Q: What does PBE+D3(BJ) give for the (010) facet of Al2GaP2As (Imm2) (d_slab = 5.9 Å)?
A: The ionisation energy is 5.17 eV.